Computed values

We ran r2SCAN meta-GGA on the (22-1) surface of Ca5Al6V4O24 [C2] and found that its surface energy is 0.83 J/m2. When Mg4As2Te [Fd-3m] (carriers: holes) is calculated with HSE06 with spin-orbit coupling where it matters, at 300 K, the HSE06 hole DOS mass is 1.09 m0. We ran r2SCAN meta-GGA on Os4ZnAl6Si [C2] and found that its electronic dielectric permittivity εel (r2SCAN meta-GGA) is 18.86. We ran DFT (PBEsol) on a (01-12)-oriented CsSc2S3 surface [P-3m1] and found that its surface energy is 0.39 J/m2. When NaGaSe2 [I-42d] is calculated with r²SCAN+rVV10, the magnetic moment per atom is 0.00 μ_B/atom. When CsCa4Nb5WO20 [P-1] is calculated with r2SCAN meta-GGA, the shear modulus G is 34 GPa and the tensile modulus is 84 GPa. When the (100) surface plane of franklinite (ZnFe2O4) is calculated with r²SCAN+U (remark: may be polar), the surface energy is 1.51 J/m2. When the (331) surface of ZrPtPb [F-43m] is calculated with r²SCAN+rVV10 (remark: may be polar), the surface energy is 1.93 J/m2. We ran r²SCAN+U+rVV10 on the (101) surface of NaCuO2 [P21/c] and found that its surface energy is 1.06 J/m2. We ran r²SCAN+rVV10 on a (101)-oriented Rh3Ga4 surface [P4/mmm] and found that its surface energy is 1.55 J/m2. We ran r2SCAN meta-GGA on Ta5Ni21Pt5Te10 [I4] and found that its elongation of the equilibrium crystal shape is 1, its flatness of the minimum-surface-energy crystal shape is 9.26, its Wulff area fraction of the main facet family is 82 %, its surface energy weighted by Wulff facet area fractions is 0.32 J/m2 and its sphericity (Wulff construction) is 0.47. When BaGe3O7 [P21] is calculated with HSE06 hybrid DFT, the computed Eg^dir is 5.05 eV, the computed energy gap including spin-orbit interaction is 5.05 eV, the calculated density is 4.26 g/cm3 and the energy relative to competing phases is 62 meV per atom. We ran r²SCAN+U on MnGa2O4 [R-3] and found that its bulk modulus B0 is 122 GPa. When Cu12Si [Im-3] is calculated with r2SCAN meta-GGA, the ΔEf is 0.05 eV/atom. We ran r2SCAN meta-GGA on a (10-10)-oriented Rb2TiSi3O9 surface [P63/m] and found that its ionisation energy is 6.17 eV. When Fe9Co2Cu [P4/mmm] is calculated with r2SCAN meta-GGA, the ΔEf is -0.05 eV/atom. When CuHgBe2GaTe5 [C2221] is calculated with r²SCAN+rVV10, the ΔEf is -0.31 eV/atom. We ran r²SCAN+U on MgNiMn2O6 [R-3] and found that its bulk modulus B0 is 193 GPa. We ran HSE06 hybrid DFT on ordered Cd0.5Zn0.5SiAs2 [I-4] and found that its computed Eg^dir is 1.70 eV. We ran r²SCAN (on a learned potential's structures, which DFT didn't relax again where its forces were small, with any size correction from that potential's own relaxations) on β-Li2TiO3 (ion: O, by: vacancy, directions: 1) and found that its O vacancy migration barrier along the lowest-energy path is 1.27 eV. When CuGaGeS4 [I-4] is calculated with HSE06 hybrid DFT, the atomic volume is 20.4 Å3/atom. When a (110)-oriented CsCl-type YZn surface is calculated with r2SCAN meta-GGA, the E_vac − EF is 3.61 eV. When a (312)-oriented HfSb2 surface [I4/mcm] is calculated with r²SCAN+rVV10, the E_vac − EF is 4.74 eV. We ran r2SCAN meta-GGA on Cu3AuO4 [P2/m] and found that its max. atomic moment is 0.59 μ_B, its spontaneous magnetization is 0.00 T, its spin polarization ratio at the Fermi energy (absolute value) is 0.00 % and its lowest energy among non-FM spin configurations, referenced to FM is -30 meV per magnetic atom.